DFT results

ScBr3 + AlI3 → ScBr2I + AlBrI2 (gas-phase ligand exchange) / ωB97X-D3(BJ) / d(Sc–I) of the new bond in the first product: 2.61 angstrom / MBO(Sc–I) for the new bond in the first product: 1.19 / Sc Hirshfeld charge (first product): 0.55 e / interatomic distance R(Al-Br) of the newly created bond in the second product: 2.23 angstrom / second-product Mayer bond order for the newly created Al–Br bond: 1.26 / q_Hirshfeld(Al) in product 2: 0.38 e
gaseous ScI2(OH)⁻, doublet, anion of: hydroxodiiodoscandium / ωB97X-D3(BJ) / distance from the scandium centre to a ligand iodine atom: 2.771 angstrom / Sc–O distance: 1.908 angstrom / I-Sc-I bond angle: 122 degrees / angle between the Sc–I and Sc–O bonds: 119 degrees